Simulation summary

aqueous conversion of [Sr(H2O)9]²⁺ (tricapped trigonal prismatic, singlet) to [Sr(H2O)7]²⁺ (capped trigonal prismatic, singlet), balanced by liquid water / r²SCAN-D4/SMD//B3LYP-D4 with no outer waters (remark: not checked against measurements) / change in standard Gibbs free energy at 25 °C: 3.9 kJ/mol
single As atom adsorbed on a free-standing β-arsenene monolayer / r²SCAN+rVV10 / thermodynamically stable charge state with the Fermi level at mid-gap: 0.00 e
amorphous mixed oxide of indium, gallium and zinc in the atomic proportions 2:1:3, Zn atom (bonded to 4 O at 1.93 to 2.05 Å), defect-free, quenched sample 2 / LAK on r²SCAN geometries (remark: such values missed their lab check; a learned potential made the glass) / ⁶⁷Zn NQCC (C_Q): 9.5 MHz
gaseous SnOBr, name: bromooxotin / binary-encounter-Bethe (BEB) theory on Hartree-Fock orbitals with an ωB97M-V threshold (remark: not checked against measurements) / peak total electron-impact ionisation cross-section: 8.93 Å² / electron energy E<sub>max</sub> at peak ionization cross section: 64 eV
the reaction CNC(CH2)NC* → CH2CNC* + CN* on Co/Si-terminated CoSi(100) / harmonic transition-state theory on rev-vdW-DF2 (remark: this method missed its lab check on barriers) / log10(k<sub>f</sub>/s⁻¹) at 200 °C: 1.6 / log10(k<sub>f</sub>/s⁻¹) at 300 °C: 3.4 / log10(k<sub>f</sub>/s⁻¹) at 400 °C: 4.8 / 300 °C reverse rate constant per site at unit coverages, log10(k/s⁻¹): 2.6
wurtzite aluminum nitride (#186), Re-on-Al substitution, charge +2, 2 unpaired electrons, no free-carrier scattering, 1e20 defects/cm³ / r²SCAN + T-matrix and Boltzmann transport (remark: this method missed its lab check on dopants that give free carriers; leaves out scattering by the defect's spin or reorientation) / average inverse relaxation time for phonon-defect scattering at 2 THz (mass term only): 7.4 ns⁻¹ / average inverse relaxation time for phonon-defect scattering at 3 THz (mass term only): 130 ns⁻¹ / average inverse relaxation time for phonon-defect scattering at 4 THz (mass term only): 550 ns⁻¹ / average inverse relaxation time for phonon-defect scattering at 6 THz (mass term only): 88 ns⁻¹ / average inverse relaxation time for phonon-defect scattering at 8 THz (mass term only): 56 ns⁻¹ / average inverse relaxation time for phonon-defect scattering at 12 THz (mass term only): 76 ns⁻¹
the reaction CHOH* → HCO* + H* on Si-terminated C54-TiSi2(111) / harmonic transition-state theory on rev-vdW-DF2 (remark: this method missed its lab check on barriers) / log10(k<sub>f</sub>/s⁻¹) at 200 °C: 9.2 / log10(k<sub>f</sub>/s⁻¹) at 300 °C: 9.9 / log10(k<sub>f</sub>/s⁻¹) at 400 °C: 10.4 / 300 °C reverse rate constant per site at unit coverages, log10(k/s⁻¹): 2.4
aqueous conversion of [MoOF3(OH)(H2O)]⁻ (distorted octahedral, doublet) to [MoOF3(OH)]⁻ (trigonal bipyramidal, doublet), balanced by liquid water / r²SCAN-D4/SMD//B3LYP-D4 with no outer waters (remark: not checked against measurements) / change in standard Gibbs free energy at 25 °C: -3.4 kJ/mol
α-quartz SiO2 (P3221), Sn on Si's site next to a vacancy of O, charge +1, spin 1/2, about C1 symmetry, nucleus: Si with 4 O at 1.58 to 1.81 Å, part of the defect, 4.13 Å from the atom with the most spin / DFT-HSE06 (remark: this charge is never the stable one; the isotropic part lacks core polarization) / weakest principal silicon-29 hyperfine coupling: -0.16 MHz / median-magnitude eigenvalue of A(²⁹Si): 0.77 MHz / largest-magnitude principal component of A(²⁹Si): 0.78 MHz
adsorbed cyclo[CH(Si)CHCHCHCH] on the Si-terminated CoSi<sub>2</sub>(111) surface / rev-vdW-DF2 / shortest bond from adsorbate Si to surface Si: 2.46 Å / shortest Si–Co bond length between adsorbate and surface: 2.49 Å / intramolecular Si–C bond length of the adsorbed species: 1.96 Å / maximum C-C bond length within the adsorbate: 1.48 Å
antipolar orthorhombic (Pbca) HfO2 with Be on 9.38% of the cation sites and compensating vacancies on 4.69% of the O sites, stress-free, one quasi-random Hf29Be3O61 cell / HSE06 on r²SCAN+rVV10 geometries (remark: not checked against measurements; the polar phase is strongly distorted; a more distorted form of the stress-free polar phase is lower) / total energy relative to the ferroelectric orthorhombic phase (Pca21): -9.8 meV per formula unit
solid Zn2(S2CNEt2)2(Et)2, molecular crystal, space group P21/c, 2 formula units per primitive cell / rev-vdW-DF2 / mean distance between bonded zinc and sulfur atoms: 2.472 Å / mean distance between bonded zinc and carbon atoms: 1.977 Å / shortest intermolecular H···H distance: 2.11 Å / shortest intermolecular d(S···H): 2.87 Å / shortest intermolecular d(C···H): 2.84 Å / shortest intermolecular d(Zn···C): 4.21 Å
monoclinic (P21/c) Hf0.5Zr0.5O2 with Bi on 18.8% of the cation sites and compensating vacancies on 4.69% of the O sites, stress-free, one quasi-random Hf13Zr13Bi6O61 cell / DFT (LDA) (remark: not checked against measurements) / min(a<sub>pc</sub>, b<sub>pc</sub>, c<sub>pc</sub>): 5.168 Å / intermediate pseudocubic lattice constant: 5.187 Å / max(a<sub>pc</sub>, b<sub>pc</sub>, c<sub>pc</sub>): 5.350 Å
amorphous HfO<sub>2</sub> surface with an OH density of 6.7 nm⁻², reaction MoCl5 → MoCl4* + Cl* at a full inhibitor layer of acetic acid (bound by AcOH + OH* → C2H3O2* + H2O; 6.7 per nm²), 1.19 nm² cell / optB88-vdW//r²SCAN+rVV10 (remark: not checked against measurements; from a constrained structure, not a true saddle; one patch of a glass that a learned potential made) / transition-state energy referenced to the reactants at infinite separation: 3.59 eV / reaction barrier from the adsorbed state: 4.97 eV / ΔE<sub>TS</sub> = E<sub>TS</sub>(with inhibitor) − E<sub>TS</sub>(without inhibitor), best site on each surface: 5.95 eV
CH3 adsorbed on bare Ir(111), coverage 0.98 per nm², intact / rev-vdW-DF2 (remark: the same calculation in r2SCAN+rVV10 missed its lab check) / adsorption energy (negative if bound): -2.15 eV
(11-20)-plane 180° domain wall of wz-Al<sub>0.833</sub>Sc<sub>0.083</sub>Ga<sub>0.083</sub>N, the armchair inversion boundary, one random arrangement of 240 sites / r²SCAN+rVV10 / mean Al bond length inside a domain: 1.895 Å / mean Sc bond length inside a domain: 2.055 Å / mean Ga bond length inside a domain: 1.945 Å / average aluminum bond length at the domain wall: 1.889 Å / average scandium bond length at the domain wall: 2.050 Å / average gallium bond length at the domain wall: 1.937 Å